At the MACE-MPA-0 (machine-learned potential) level, Sc2MnNi2Sn (space group P-3m1) shows a compression modulus of 80 GPa.